First-principles data

With DFT-PBE, we obtain for the SrGa2H2(11-20) surface (space group P-3m1) (8.9-Å-thick slab) (remark: doubtful) an electronic density of states near the Fermi level (within about 0.2 eV) of 0.206 states/eV per atom.
Calculations on a neutral nitrogen interstitial defect (N(i)) in rhombohedral antimony (32-atom host supercell) with DFT-PBE yield an electronic density of states near the Fermi level (within about 0.4 eV) of 0.267 states/eV per atom.
With rev-vdW-DF2, we obtain for boron phosphide (space group P6_3/mmc) an a of 3.212 Å, a c-axis length of 7.143 Å, a ρ of 2.174 g/cm3, an avg. NN distance r_NN of 1.855 Å and an average interlayer distance d of 3.572 Å. Experimentally, BP (sphalerite, F-43m) has a density of 2.97 g/cm³ (theoretical (X-ray) density).
Calculations on a neutral nitrogen self-interstitial (N(i)) in ordered Ge1.5Si1.5N4 (space group Imm2) (28-site supercell, all Δμ = 0 relative to the elemental phases) with MACE-MPA-0 (machine-learned potential) yield an E_form of 5.00 eV.